HSE gives Zn(Si) in zinc-blende SiGe (space group #216) (an ordered alloy, charge -1, spin 1/2, about Cs symmetry, nucleus: Ge with 4 Si at 2.40 to 2.41 Å, 3.89 Å from the atom with the most spin) (remark: probably depends on the cell's size) a net spin on the atom (in its Voronoi cell) of 0.029 electrons, a net s spin on the atom (in its PAW sphere) of 0.001 electrons, a net p spin on the atom (in its PAW sphere) of 0.018 electrons and a net d spin on the atom (in its PAW sphere) of 0.001 electrons.
HSE gives a Sr(Hf)-Hᵢ pair in hafnium zirconate (space group #7) (polar orthorhombic phase, Hf and Zr in alternate (001) planes, charge 0, spin 1/2, about C1 symmetry, nucleus: Hf with 7 O at 2.03 to 2.25 Å, 2.09 Å from the atom with the most spin) (remark: this charge is never the stable one) a net spin on the atom (in its Voronoi cell) of -0.014 electrons, a net s spin on the atom (in its PAW sphere) of -0.001 electrons, a net p spin on the atom (in its PAW sphere) of -0.001 electrons and a net d spin on the atom (in its PAW sphere) of -0.013 electrons.
r²SCAN on HSE06 geometries predicts that an In(Hf)-Liᵢ pair in monoclinic hafnium(IV) oxide (charge -1, spin 1/2, about C1 symmetry, nucleus: Hf with 7 O at 2.08 to 2.24 Å, 3.23 Å from the atom with the most spin) (remark: this charge is never the stable one) has a net spin on the atom (in its Voronoi cell) of 0.141 electrons.
DD-PBE0 on HSE06 geometries predicts that an Au(Si)-Ga(Si) pair in elemental silicon (charge -1, spin 1/2, about Cs symmetry, nucleus: Si with 4 Si at 2.36 Å, 3.83 Å from the atom with the most spin, mean of 2 alike) has a net spin on the atom (in its Voronoi cell) of 0.032 electrons.
HSE gives a F(O)-N(O) pair in cubic yttrium sesquioxide (charge -1, spin 1/2, about C1 symmetry, nucleus: Y with 6 O at 2.28 to 2.34 Å, 3.84 Å from the atom with the most spin) (remark: this charge is never the stable one) a net spin on the atom (in its Voronoi cell) of 0.117 electrons, a net s spin on the atom (in its PAW sphere) of 0.006 electrons, a net p spin on the atom (in its PAW sphere) of 0.012 electrons, a net d spin on the atom (in its PAW sphere) of 0.060 electrons and a net f spin on the atom (in its PAW sphere) of 0.002 electrons.
r²SCAN on HSE06 geometries predicts that a F(O)-Si(Hf) pair in zircon-type hafnium(IV) silicate (charge 0, spin 1/2, about C1 symmetry, nucleus: Hf with 8 O at 2.05 to 2.30 Å, 3.17 Å from the atom with the most spin) has a net spin on the atom (in its Voronoi cell) of 0.000 electrons.
r²SCAN on HSE06 geometries gives a Fe(Ga)-S(N) pair in gallium mononitride (charge +1, spin 5/2, about C3v symmetry, nucleus: Fe with 3 N at 1.93 Å and 1 S at 2.29 Å, part of the defect and with the most spin) a net spin on the atom (in its Voronoi cell) of 3.921 electrons.
HSE predicts that Y(La) in hexagonal lanthanum sesquioxide (space group #164) (charge -1, spin 1/2, about Cs symmetry, nucleus: La with 7 O at 2.31 to 2.76 Å, 3.95 Å from the atom with the most spin, mean of 2 alike) (remark: the defect's images may have set the spin's place) has a net spin on the atom (in its Voronoi cell) of 0.006 electrons, a net d spin on the atom (in its PAW sphere) of 0.003 electrons and a net f spin on the atom (in its PAW sphere) of 0.002 electrons.
HSE predicts that a Mo(In)-Oᵢ pair in bixbyite diindium trioxide (space group #206) (charge 0, spin 1/2, on the In site with 6 O at a mean 2.19 Å, about C1 symmetry, nucleus: In with 6 O at 2.12 to 2.22 Å, 3.32 Å from the atom with the most spin) has a net spin on the atom (in its Voronoi cell) of 0.004 electrons, a net s spin on the atom (in its PAW sphere) of 0.004 electrons and a net p spin on the atom (in its PAW sphere) of 0.001 electrons.
HSE gives Mn(Si) in 3C-carborundum (3C polytype, charge -1, spin 2, about Cs symmetry, nucleus: Si with 4 C at 1.82 to 1.89 Å, 3.11 Å from the atom with the most spin, mean of 2 alike) a net spin on the atom (in its Voronoi cell) of 0.024 electrons, a net s spin on the atom (in its PAW sphere) of 0.003 electrons, a net p spin on the atom (in its PAW sphere) of 0.004 electrons and a net d spin on the atom (in its PAW sphere) of 0.005 electrons.
DD-PBE0 on HSE06 geometries gives a Ga(Si)-S(O) pair in α-quartz silicon(IV) oxide (space group #154) (charge +2, spin 1/2, about C1 symmetry, nucleus: S with 1 O at 1.58 Å and 1 Si at 2.35 Å, part of the defect and with the most spin) a net spin on the atom (in its Voronoi cell) of 0.743 electrons.
DD-PBE0 on HSE06 geometries gives Ni on Zn's site in wurtzite ZnO (space group P63mc) (charge 0, spin 1, about Cs symmetry, nucleus: Ni with 4 O at 1.96 to 1.99 Å, part of the defect and with the most spin) a net spin on the atom (in its Voronoi cell) of 1.780 electrons.
HSE gives Co on Ge's site in diamond-cubic Ge (space group Fd-3m) (at the measured lattice, charge -1, spin 1, about C3v symmetry, nucleus: Ge with 4 Ge at 2.44 to 2.46 Å, 3.98 Å from the atom with the most spin, mean of 6 alike) (remark: sensitive to the k-mesh) a net spin on the atom (in its Voronoi cell) of 0.013 electrons, a net s spin on the atom (in its PAW sphere) of 0.003 electrons, a net p spin on the atom (in its PAW sphere) of 0.003 electrons and a net d spin on the atom (in its PAW sphere) of 0.001 electrons.
DD-PBE0 on HSE06 geometries gives a Sc(Zr)-Ti(Zr) pair in monoclinic zirconium(IV) oxide (space group #14) (charge 0, spin 1/2, about C1 symmetry, nucleus: Sc with 7 O at 2.12 to 2.34 Å, part of the defect, 2.19 Å from the atom with the most spin) (remark: a lower, rearranged state exists) a net spin on the atom (in its Voronoi cell) of -0.008 electrons.
r²SCAN on HSE06 geometries predicts that C on B's site next to a vacancy of B in BN (space group F-43m) (charge +1, spin 3/2, about Cs symmetry, nucleus: B with 4 N at 1.52 to 1.59 Å, 4.08 Å from the atom with the most spin, mean of 2 alike) has a net spin on the atom (in its Voronoi cell) of -0.008 electrons.
DD-PBE0 on HSE06 geometries gives Co on Ga's site in InGaZnO4 (space group P2/m) (Ga and Zn ordered in rows, charge -1, spin 3/2, about Cs symmetry, nucleus: Zn with 4 O at 1.94 to 2.01 Å, 3.31 Å from the atom with the most spin, mean of 2 alike) a net spin on the atom (in its Voronoi cell) of 0.003 electrons.